{"compound": "Bi2PdO4", "space_group": "P4/ncc", "method": "r2SCAN + spin-orbit coupling", "remark": "The undoped crystal's own electrons and holes change the coefficient by 10 μV/K or more up to 10¹⁹ per cm³ at 300 K, up to 10²⁰ at 600 K and up to 10²⁰ at 900 K, and the second set's often at heavier doping and lower temperature too. Those values hang on the gap, and on giving electrons and holes the same relaxation time. r2SCAN usually makes a gap too narrow. HSE06 gives these bands a gap of 1.43 eV", "equilibrium electron-hole pair density of the undoped crystal at 300 K [cm⁻³]": 1.1e+18, "equilibrium electron-hole pair density of the undoped crystal at 600 K [cm⁻³]": 2.5e+19, "equilibrium electron-hole pair density of the undoped crystal at 900 K [cm⁻³]": 8.2e+19}
{"compound": "MnBaP2S8", "space_group": "P-3", "method": "r2SCAN", "phonon band center [cm^-1]": 241, "ΘD from the first moment of the phonon DOS [K]": 462, "width of the largest phonon bandgap [cm^-1]": 75, "zero-point energy [meV/atom]": 44.8, "cv at 298 K [J/g·K]": 0.510}